{"compound": "trigonal MoS4Se2W2", "space_group": "P3m1, no. 156", "method": "r2SCAN+rVV10", "theoretical least direct gap slope with log volume [eV]": -1.87, "hydrostatic bulk modulus [GPa]": 36.0}
{"compound": "tetragonal Mg4MnSeTe4", "space_group": "I-4, no. 82", "method": "r2SCAN+rVV10", "theoretical least direct gap slope with log volume [eV]": 1.65, "log moment slope with log volume": 0.04, "hydrostatic bulk modulus [GPa]": 41.7}
{"compound": "orthorhombic N3Sr2V", "space_group": "Cmcm, no. 63", "method": "DFT-r2SCAN", "theoretical least direct gap slope with log volume [eV]": -0.09, "hydrostatic bulk modulus [GPa]": 95.1}
{"compound": "orthorhombic nickel cobaltite (NiCo2O4)", "space_group": "Imma, no. 74", "method": "r2SCAN+U", "theoretical least direct gap slope with log volume [eV]": 1.17, "log moment slope with log volume": 1.39, "hydrostatic bulk modulus [GPa]": 206}
{"compound": "monoclinic CoO4V", "space_group": "C2/m, no. 12", "method": "r2SCAN+U", "theoretical least direct gap slope with log volume [eV]": 0.21, "hydrostatic bulk modulus [GPa]": 183}
{"compound": "Pb3V2O8", "space_group": "R-3m", "method": "DFT-r2SCAN", "theoretical least direct gap slope with log volume [eV]": -0.58, "hydrostatic bulk modulus [GPa]": 88.1}
{"compound": "orthorhombic BaCrO3", "space_group": "C2221, no. 20", "method": "r2SCAN+U", "theoretical least direct gap slope with log volume [eV]": 0.45, "log moment slope with log volume": 0.47, "hydrostatic bulk modulus [GPa]": 134}
{"compound": "monoclinic GdKS4Si", "space_group": "P21, no. 4", "method": "r2SCAN+rVV10", "theoretical least direct gap slope with log volume [eV]": 0.05, "log moment slope with log volume": 0.00, "hydrostatic bulk modulus [GPa]": 28.5}
{"compound": "rhombohedral aluminum arsenite (AlAsO3)", "space_group": "R-3, no. 148", "method": "r2SCAN+rVV10", "theoretical least direct gap slope with log volume [eV]": 2.37, "hydrostatic bulk modulus [GPa]": 28.7}
{"compound": "triclinic B6Bi3O14", "space_group": "P1, no. 1", "method": "DFT-r2SCAN", "theoretical least direct gap slope with log volume [eV]": -5.89, "hydrostatic bulk modulus [GPa]": 68.6}
{"compound": "orthorhombic AgAsPtS2", "space_group": "Cmc21, no. 36", "method": "DFT-r2SCAN", "theoretical least direct gap slope with log volume [eV]": -1.46, "hydrostatic bulk modulus [GPa]": 102}
{"compound": "triclinic C10H18MgN12O6", "space_group": "P-1, no. 2", "method": "r2SCAN+rVV10", "theoretical least direct gap slope with log volume [eV]": 1.34, "hydrostatic bulk modulus [GPa]": 16.1}